[DFT-HSE06] Ba₃MgAg₂ (P4/mmm): calculated band gap = 0.0 eV
[PBEsol+D3(BJ)] cesium strontium bromide(112̄0) (R3c), 16.7 Å thick film: calculated band gap = 4.3 eV
[MS1] TiGe, film with its surfaces parallel to the (001) planes, ~9 Å thick, outermost Ti replaced by Hf: calculated band gap = 0.0 eV
[HSEsol] MnPt₃(0001) (P6₃/mmc), 6.8 Å thick film: calculated band gap = 0.0 eV
[sX-LDA] Rb₂NaP(101̄0) (P6₃/mmc), 13.7 Å thick film (remark: doubtful: the gap is so narrow that the bands may be crossed or inverted): calculated band gap = 0.0 eV
[DFT-HSE06] Cs₂TaF₂Br₄ (C2/m): calculated band gap = 0.0 eV
[N12] SrZn₂F₆ (C2/m): calculated band gap = 5.2 eV
[DFT-HSE06] AgInBi(100) (Immm), 4.2 Å thick film: calculated band gap = 0.0 eV
[DFT-r2SCAN] Pt₂NiCuAl₆(010) (Cm), 8.3 Å thick film: calculated band gap = 0.0 eV
[DFT-HSE06] K2TiF5 (Immm), (100) surface, 9.9 Å film: calculated band gap = 2.4 eV
[DFT-PBEsol] Y3Rh2Ag (P4/mmm), (110) surface, 9.6 Å film: calculated band gap = 0.0 eV
[DFT-PBEsol] Ga₂Sn₂Bi(101) (I4/mmm), 7.5 Å thick film: calculated band gap = 0.0 eV
[DFT-HSE06] Mg₃RhCu₂In₃(101̄0) (P6̄2m), 6.6 Å thick film: calculated band gap = 0.0 eV
[DFT-PBEsol] LaPdGe₂Si(100) (I4mm), 11.1 Å thick film: calculated band gap = 0.0 eV
[WC] WSi3O8 (Immm): calculated band gap = 0.0 eV
[HSE03] ZrAuGa(112̄0) (P6₃mc), 8.7 Å thick film: calculated band gap = 0.0 eV